Q: What does r²SCAN give for Co2C (dicobalt carbide) (Pnnm)?
A: The lowest optical phonon at the zone centre (negative if imaginary) is 136.2 cm⁻¹.

Q: What does HSE06 give for C40 niobium digermanide?
A: The volume is 16.0 Å³ per atom.

Q: What does HSE06 give for AuIrV4 (P4/mmm)?
A: The lowest optical phonon at the zone centre (negative if imaginary) is -318.9 cm⁻¹.

Task: estimate the PBEsol result for full-Heusler AlCo2Cr ((001)-plane biaxial strain: +2%, cell clamped out of plane).
Answer: lowest optical phonon at the zone centre (negative if imaginary) 217.5 cm⁻¹

Task: estimate the MS1 result for AuNi4 (R-3m) (at 2 gigapascals).
Answer: density of states within about 0.2 eV of the Fermi level 1.058 states/eV per atom, spin polarisation near the Fermi level -71.55 % and largest spin moment on one atom 0.836 μB

Q: What does HISS give for CaCuIn2 (Cmcm) (at 1 GPa)?
A: The density of states within about 0.2 eV of the Fermi level is 0.243 states/eV per atom.

Task: estimate the PBEsol result for Ta2SiGe3 (P3m1).
Answer: formation energy 0.75 eV per atom

Task: estimate the r²SCAN result for Zn3Pt6Mo2Cr (Cmmm) (remark: not the ground state).
Answer: volume 14.6 Å³ per atom

Q: What does r2SCAN+SOC give for NbTaSi3C5 (P3m1) (at 4.5 gigapascals)?
A: The volume is 11.7 Å³ per atom.

Q: What does PBEsol give for Ga4ZnMgO8 (R3m) (remark: without LO-TO splitting)?
A: The highest zone-center phonon is 700 cm⁻¹.

Q: What does PET-OMat-S (machine-learned potential) give for Sn4AgCo (P4/mmm)?
A: The formation energy is 0.00 eV per atom.

Task: estimate the r²SCAN result for GaAl3N2Sb2 (P3m1).
Answer: density 4.783 g/cm³, mean distance to the nearest neighbour 2.233 Å, lattice constant a 3.118 Å, lattice constant c 17.41 Å and mean distance from the Sb site to its 4 nearest neighbours 3.030 Å

Q: What does HSE06 give for In2AlAs2Sb (P3m1) (on the lattice of In2AlP2Sb)?
A: The lowest optical phonon at the zone centre (negative if imaginary) is 33.17 cm⁻¹.

Task: estimate the PBEsol result for In3Ga2AsSb4 (R3m).
Answer: lowest optical phonon at the zone centre (negative if imaginary) 26.99 cm⁻¹

Task: estimate the r²SCAN result for ScTaO4 (scandium tantalate) (I-4m2).
Answer: formation energy -3.46 eV per atom

Q: What does TM give for CaKClBr2 (Cmcm)?
A: The calculated band gap is 4.68 eV.